monoclinic Li2CrVO4 [P2/m] by derived from harmonic phonons (r²SCAN+U, with PBEsol+U's Born charges) -> volumetric specific heat at 298 K from r2SCAN+U harmonic phonons 3.49 MJ/(m³·K)
Be2SnGeP4 [P-4m2], temperature: 300 by Boltzmann equation in r²SCAN -> Tr(κ_L)/3 (r2SCAN, T = 300 K) 48.5 W m⁻¹ K⁻¹, lattice thermal conductivity along the least conductive direction at 300 K (BTE, r2SCAN) 27.64 W m⁻¹ K⁻¹, max-to-min anisotropy ratio of the phonon thermal conductivity at 300 K from r²SCAN BTE calculations 2.13, average relative linewidth ⟨Γ/ω⟩ at 300 K from the r2SCAN phonon Boltzmann equation 0.31 %, proportion of κ_L due to wave-like phonon tunnelling at 300 K (Boltzmann equation, r2SCAN) 0.18 %
rhombohedral AuSiP [R3m], gap: G0W0, wavelength: 248, period: 100, width: 30, height: 150 by r²SCAN with the gap of G0W0 from r²SCAN, with independent particles -> film refractive index at 248 nm 3.19, film k at 248 nm 2.48
rhombohedral Na2Sn2Br3Cl3 [R3], (11-26) slab by r²SCAN+rVV10 -> γ_surf 0.21 J m-2
tetragonal BaAgCuAlSe4 [I-4] by r²SCAN+rVV10 -> bulk modulus 53 GPa
Ba4Al6O13 [I-43m] by an optimally tuned hybrid (PBE-based) -> tuned short-range exact-exchange mixing parameter 24.0 %, ⟨r²⟩ − ⟨r⟩² of the Wannier function used for tuning 2.12 Å²
hexagonal TiRe4N3 [P-6m2] by DFT-r2SCAN -> bulk modulus 388 GPa
monoclinic ZrSnSi2Se6 [Pc] by G0W0 from r²SCAN, with spin-orbit coupling where it matters, at 300 K -> m*_DOS (holes, G0W0) 1.01 m_e
CuAu-type In0.5Ga0.5P, temperature: 300 by r²SCAN+rVV10 -> κ_L along the highest-κ direction at 300 K (r2SCAN, BTE) 62.07 W m⁻¹ K⁻¹, r2SCAN-BTE orientationally averaged lattice thermal conductivity at 300 K in the isotopically pure limit 60.50 W m⁻¹ K⁻¹, four-phonon contribution to the total scattering rate of heat-carrying phonons at 300 K (BTE, r2SCAN) 26.5 %, phonon mean-free-path at a normalised accumulated thermal conductivity of 0.5 at 300 K (Peierls–Boltzmann equation, r²SCAN) 450.2 nm, lattice thermal conductivity κ_a at 300 K from r2SCAN BTE calculations 62.07 W m⁻¹ K⁻¹, b-axis lattice thermal conductivity at 300 K from the Boltzmann transport equation with r2SCAN 62.07 W m⁻¹ K⁻¹
hexagonal hafnium pyroarsenate [P6_3/m] by G0W0 with spin-orbit coupling -> calculated E_g 7.59 eV
rhombohedral TlO [R-3m] by DFT-r2SCAN -> density 11.01 g/cm³, energy above the convex hull of competing phases 39 meV atom⁻¹, cohesive energy of the solid 3.17 eV atom⁻¹
tetragonal MgFe2As2 [P-4m2] by DFT-r2SCAN -> formation energy -0.23 eV atom⁻¹